First-principles data

We ran HSE06 on a single Ti adatom on 4% biaxially tensile-strained freestanding monolayer 2H-WSe₂ (remark: depends on the cell's size; the same atoms are lower as another defect; not checked against measurements) and found that its binding energy of the free neutral atom to the sheet (positive if bound) is 1.50 eV. When intralayer B interstitial in free-standing monolayer 1T-HfS₂ is calculated with r2SCAN+rVV10 (remark: depends on the cell's size; a carrier spreads over the cell; not checked against measurements), the binding energy of the free neutral atom to the sheet (positive if bound) is 3.07 eV. When Ni adatom (on S face) on free-standing Janus 2H-WSSe monolayer is calculated with rev-vdW-DF2 (remark: not checked against measurements), the binding energy of the free neutral atom to the sheet (positive if bound) is 3.24 eV. When an adatom of Cl on the S face on free-standing monolayer MoSSe (Janus 2H) is calculated with rev-vdW-DF2 (remark: not checked against measurements), the binding energy of the free neutral atom to the sheet (positive if bound) is 1.03 eV. When a single Cl adatom on a free-standing MoS₂ (2H) monolayer at 2% biaxial compression is calculated with r2SCAN+rVV10 (remark: not checked against measurements), the binding energy of the free neutral atom to the sheet (positive if bound) is 0.85 eV.